Calculations on HfZrCN (P2/m) with DFT-PBEsol yield a density of states within about 0.2 eV of the Fermi energy of 0.253 states/eV per atom.
Calculations on CuAgZr2Si4 (P-4m2, #115) with DFT-PBE yield a density of states within about 0.2 eV of the Fermi energy of 0.397 states/eV per atom.
With DFT-PBE, we obtain for ZrMoCN (R3m) a density of states within about 0.2 eV of the Fermi energy of 0.386 states/eV per atom and a mean magnitude of the group velocity on the Fermi surface of 4.852 10⁵ m/s.
With LAK, we obtain for Au5Sb (R32, #155) a density of states within about 0.2 eV of the Fermi energy of 0.260 states/eV per atom.
Calculations on Ni2AlFe (P4/mmm) with DFT-PBE yield a density of states within about 0.2 eV of the Fermi energy of 0.805 states/eV per atom, a mean magnitude of the group velocity on the Fermi surface of 3.144 10⁵ m/s, a spin polarization P close to the Fermi level of -51.59 % and a highest spin moment of any atom of 2.771 μ_B.
Calculations on TlInBi2 (P4/mmm) with DFT-PBEsol yield a density of states within about 0.2 eV of the Fermi energy of 0.494 states/eV per atom, a second-order elastic constant C11 of 57.93 GPa, a second-order elastic constant C12 of 43.05 GPa, a second-order elastic constant C13 of 46.77 GPa, a second-order elastic constant C33 of 33.94 GPa and a second-order elastic constant C44 of 13.63 GPa.
Calculations on ReW3 (Immm, #71) with DFT-PBEsol yield a density of states within about 0.2 eV of the Fermi energy of 0.637 states/eV per atom and a mean magnitude of the group velocity on the Fermi surface of 6.250 10⁵ m/s.
With PBE+D3(BJ), we obtain for AuO2 (gold dioxide) (Cmcm, #63) a density of states within about 0.2 eV of the Fermi energy of 0.771 states/eV per atom.
With DFT-PBEsol, we obtain for ordered W0.25Mo0.75N (P2/m, #10) (biaxially strained by +2.4% in the (010) plane) a density of states within about 0.2 eV of the Fermi energy of 0.495 states/eV per atom, an energy difference ΔE with respect to the unstrained lattice of 26.84 meV per atom and a ⟨σ_∥⟩ (tension positive) of 17.69 GPa.
With DFT-PBEsol, we obtain for rutile tungsten dioxide (biaxially strained by -3% in the (110) plane) a density of states within about 0.2 eV of the Fermi energy of 0.207 states/eV per atom and a ⟨σ_∥⟩ (tension positive) of -28.79 GPa.
With DFT-PBE, we obtain for CuAl (R-3m, #166) (+0.5% axial strain in the [0001] direction) a density of states within about 0.2 eV of the Fermi energy of 0.329 states/eV per atom, a mean magnitude of the group velocity on the Fermi surface of 9.409 10⁵ m/s, an energy difference ΔE with respect to the unstrained lattice of 0.192 meV per atom and a uniaxial stress (tension positive) of 1.069 GPa.
With DFT-PBE, we obtain for TaGe2 (P6222) (+1% uniaxial strain along [0001]) a density of states within about 0.2 eV of the Fermi energy of 0.376 states/eV per atom, an energy difference ΔE with respect to the unstrained lattice of 1.901 meV per atom and a uniaxial stress (tension positive) of 3.517 GPa.